Q: What does DFT-HSE06 give for La-site Hf complexed with the O vacancy in hexagonal La2O3 (P-3m1, #164) (charge -2, spin 3/2, on the O site with 4 La at a mean 2.39 Å, about C3v symmetry, nucleus: La with 7 O at 2.39 to 2.79 Å, 3.87 Å from the atom with the most spin, mean of 3 alike) (remark: hardly checked against measurements for such a metal; the ground state is unsure; the orbital term is left out, and may be large; the isotropic part lacks core polarization)?
A: The smallest-magnitude principal value of the ¹³⁹La hyperfine tensor is 0.13 MHz, the principal ¹³⁹La hyperfine coupling of second-largest magnitude is 0.46 MHz and the largest-magnitude principal value of the ¹³⁹La hyperfine tensor is 2.47 MHz.

Q: What does HISS give for O-site C complexed with a H interstitial in bixbyite In2O3 (net spin 0 μB at charge +3 and 1 μB at charge +2, in a metastable form at charge +3) (remark: it has rearranged away from the named sites; one charge is never the lowest (negative U); such barriers missed their lab check, and real ones can be far lower)?
A: The Marcus-theory energy barrier to electron capture, initial charge +3 is 0.02 eV.

Task: estimate the r²SCAN molecular dynamics result for one impact of a neutral 50 eV Ar atom on α-quartz SiO2(0001) bearing 9.7 nm⁻² geminal silanols, OH-to-F exchanged at 9.7 nm⁻² (incident along the normal, aimed at a point 0.1 Å from the highest Si atom, on a line that passes 0.91 Å from F 1.3 Å above the top and 0.10 Å from Si at the top, slab at 0 K, depths below the host's highest atom, negative above it) (remark: one trajectory, not a mean).
Answer: distance from the impinging particle to its closest neighbor after 25.9 fs of simulation time 1.55 angstrom, distance from the impinging particle to its closest neighbor after 38 fs of simulation time 2.16 angstrom, distance from the impinging particle to its closest neighbor after 66.5 fs of simulation time 1.99 angstrom, distance from the impinging particle to its closest neighbor after 137.9 fs of simulation time 2.96 angstrom, distance from the impinging particle to its closest neighbor after 200.6 fs of simulation time 3.33 angstrom and distance from the impinging particle to its closest neighbor after 264.7 fs of simulation time 3.55 angstrom

Task: estimate the PBEsol ΔSCF on r²SCAN+rVV10 geometries result for a C atom (bonded to 3 H and Si; one of 2 alike) of intact adsorbed SiMe3(NMe2) on AlN(0001) slab with three F adatoms per four first-layer Al atoms (coverage 1.00 per nm²) (remark: not checked against measurements; the slab has an unscreened polarization field; a bond of the surface opens).
Answer: C 1s core-level shift relative to C bonded to 3 H and one Si in gas-phase SiMe3(NMe2) 0.05 eV

Q: What does RPBE on rescaled r²SCAN geometries give for a freestanding nanowire (growth direction [110], diameter 0.62 nm) of cubic ScAl2 (Fd-3m, #227) (9 atoms per repeat, as Al6Sc3) (remark: functionals differ widely on its moments)?
A: The DOS at EF is 0.695 states/(eV atom).

Q: What does transition-state theory with Eckart tunneling on PBE0-D3(BJ)//ωB97X-D3(BJ) give for the metathesis reaction CrO2Cl2 + SiH(CH3)3 → CrH(O)2Cl + SiCl(CH3)3 in the gas phase (remark: not checked against measurements)?
A: The log10(k∞/cm³ molecule⁻¹ s⁻¹) at 100 °C is -24.1, the log10(k∞/cm³ molecule⁻¹ s⁻¹) at 200 °C is -22.2, the log10(k∞/cm³ molecule⁻¹ s⁻¹) at 300 °C is -20.9 and the log10(k∞/cm³ molecule⁻¹ s⁻¹) at 400 °C is -20.0.

Q: What does r²SCAN+rVV10 give for vacancy-compensated Nd-doped Pca2₁ ZrO2, Nd on 6.25% of cation sites and vacancies on 1.56% of O sites ((111) film at 0% biaxial strain, one quasi-random Zr30Nd2O63 cell, uniform polarization reversal through the tetragonal structure) (remark: not checked against measurements)?
A: The barrier height for polarization switching is 41.9 meV per formula unit, the E_reversed − E_initial (dopants fixed in place) is 30.5 meV per formula unit, the spontaneous polarization Ps (half the switched charge along c) is 47.0 μC/cm² and the Ps (⊥ film plane) is 27.4 μC/cm².

Q: What does r²SCAN+rVV10 give for the reaction Ca* + 2 HCl(g) + NH3(g) → Ca vacancy holding 2 H + CaCl2(NH3)(g) at a top Ca atom (originally bonded to 5 O) on bare CaO(100) surface (1.37 nm² cell) (remark: not checked against measurements)?
A: The ΔE_rxn per atom removed (overall reaction) is -0.94 eV.

Task: estimate the RPBE//rev-vdW-DF2 result for AlH(CH3) on the N(CH3)2-modified Al3Ti(110) slab (aluminum termination, initial N(CH3)2 surface density 3.6 per nm²) (1.4 nm² cell) (remark: the same calculation in rev-vdW-DF2 missed its lab check on clean surfaces; the layer rearranges into a higher form than its reference, and a lower one may exist).
Answer: formation energy referenced to solid aluminum and CH4 gas 0.40 eV and adsorption energy penalty vs. the clean surface (positive = weaker binding) 0.24 eV

Task: estimate the r²SCAN+rVV10 result for the reaction I(g) → I(surface) on initially bare Si(100), with buckled dimers (p(2×2)), after adsorbing 1.7 I per nm² (1.18 nm² cell) (remark: this method missed its lab check on metals).
Answer: mean energy change of the reaction on going from zero to this coverage -3.08 eV

Task: estimate the r²SCAN+rVV10 on rev-vdW-DF2 geometries result for an ordered monolayer of the alcohol C12H26O (R-OH → RO* + H*, R = dodecyl, H* on a surface anion) on uncovered (110) surface of GeO2 with the rutile structure (2.8 molecules per nm², 1 per cell) (remark: not checked against measurements; sensitive to the slab's thickness).
Answer: ΔE_rxn per molecule (vs uncoated surface + gas, negative if favourable) -2.63 eV

Q: What does DFT-r2SCAN give for an O atom (bonded to 2 In and 2 Ga; to 3 In and 1 Ga without the defect; 2.98 Å from the defect) at an O vacancy with one H 2.9 Å away (charge -1; as H on metal; the missing O was bonded to 2 In and 2 Ga; the metals nearest to the vacant site are Zn at 0.9 Å, In at 2.2 Å, In at 2.4 Å, Ga at 2.6 Å and Zn at 3.4 Å) in amorphous In-Ga-Zn oxide (In:Ga:Zn = 2:3:1) (remark: such values missed their lab check; a learned potential made the glass; metals trap two of the electrons, and in HSE06 such forms are almost never as stable as charge +1)?
A: The nuclear quadrupole coupling constant C_Q of ¹⁷O is 2.70 MHz and the asymmetry parameter of the nuclear quadrupole interaction is 0.18.

Task: estimate the r²SCAN ΔSCF on r²SCAN+rVV10 geometries result for a C atom (bonded to 3 H and O) of intact adsorbed MeOH on adsorbate-free 4H-SiC(11-20) surface (coverage 0.93 per nm²) (remark: at best metastable, as a reacted form is lower; less sure, as electrons probably drifted into a level that the hole pulls down).
Answer: C 1s binding energy (referenced to the vacuum level of the adsorbate-free surface, calibrated to one measured line) 292.20 eV, C 1s core-level shift with respect to the substrate line 4.39 eV and core-hole screening contribution to the C 1s BE shift relative to the substrate signal 1.90 eV

Task: estimate the r²SCAN ΔSCF on r²SCAN+rVV10 geometries result for a Ti atom (bonded to 4 Cl, and to 4 W of the surface) of intact adsorbed TiCl4 on pristine W(110) (coverage 0.88 per nm²) (remark: not checked against measurements; at best metastable, as a reacted form is lower; less sure for a transition metal in a compound).
Answer: Ti 2p3/2 BE shift from Ti with 4 bonded Cl neighbors in TiCl4 vapor (WF of the adsorbate-free surface added) -5.61 eV, initial-state Ti 2p3/2 binding energy shift (vs. Ti bound to 4 Cl in gaseous TiCl4, work function of the adsorbate-free surface added) -1.95 eV and final-state (FS) term of the Ti 2p3/2 CLS (ref. Ti bound to 4 Cl in TiCl4 gas, adsorbate-free surface WF added) -3.66 eV

Task: estimate the HSE06 ΔSCF result for an N atom (bonded to 3 Ga at 1.83 to 1.85 Å; 2.2 Å from the defect's centre; 1.3 Å into the GaN from the interface at the Ga face (0001) of GaN) at a Ga vacancy (charge -3; 3.4 Å into the GaN from the interface at the Ga face (0001) of GaN) in a stack of Al2O3 on GaN(0001) (remark: atoms' shifts narrowly missed their lab check; one small model of the interface; the glass has partly ordered; includes a wider rearrangement of the stack).
Answer: N 1s BE shift vs. the same atom without the defect -2.33 eV

Task: estimate the PBEsol ΔSCF on r²SCAN+rVV10 geometries result for a C atom (bonded to 3 H and N; one of 8 alike) of intact adsorbed Hf(NMe2)4 on pristine Pd(111) (coverage 0.95 per nm²) (remark: not checked against measurements).
Answer: core-level C 1s binding-energy shift (relative to C bonded to 3 H and N in gaseous Hf(NMe2)4, a mean over 8 such atoms, after adding the adsorbate-free surface's work function) -0.77 eV